| Compound | Case | Functional | Remark | Nitrogen addition energy measured from the stoichiometric interface, with an uncorrected N2 reference at 0 K [eV per N added] |
|---|---|---|---|---|
| w-Al0.67Sc0.33N(0001) capacitor (Mo(110) electrodes, shorted, V = 0) | 8 cation planes thick, ordered alloy with zigzag chains of the rarer cation, bcc Mo strained to fit the film, abrupt single-domain model, with 2/3 N added for each outermost cation at its top interface, polarized toward the top interface | PBEsol with a finer k-mesh on r²SCAN+rVV10 geometries | not checked against measurements; includes any change in the interface's reconstruction | -1.88 |